{"formula": "triclinic PdSeCl", "sg": "P-1, #2", "xc": "HSE", "calculated lowest direct bandgap [eV]": 1.47}